Computed values

| Crystal | Case | Theory | Remark | Result |
|---|---|---|---|---|
| wurtzite-type GaN substituted with beryllium on 6.25% of the cation sites and compensating nitrogen vacancies on 2.08% of the nitrogen sites | stress-free, one quasi-random Ga45Be3N47 cell, single domain | PBEsol | not checked against measurements | elastic constant C11 326 GPa; elastic constant C12 122 GPa; elastic constant C13 89 GPa; elastic constant C33 362 GPa; elastic constant C44 85 GPa |
| silicon and cerium co-doped tetragonal-phase HfO2 (P42/nmc), at 6.25% and 6.25% of cation sites, respectively | stress-free, one quasi-random Hf28Si2Ce2O64 cell | r2SCAN+rVV10 | the tetragonal cell is distorted, and is tetragonal only on average | effective coordination number of O 2.9; mean bond length of O 2.068 Å |